{"compound": "orthorhombic MoTiC", "space_group": "Pmn2₁", "method": "WC", "remark": "doubtful: it includes the strain energy of another functional's geometry", "formation energy [eV/atom]": -0.58}
{"compound": "orthorhombic Zn₄CuPtLa₂", "space_group": "Amm2", "method": "PET-MAD-S 1.6 (machine-learned potential)", "formation energy [eV/atom]": -0.55}
{"compound": "orthorhombic Pb₂HfGeO₈", "space_group": "Cmm2", "method": "r²SCAN", "formation energy [eV/atom]": -1.88}
{"compound": "tetragonal TlRb₄F₅", "space_group": "I4", "method": "r²SCAN", "formation energy [eV/atom]": -2.67}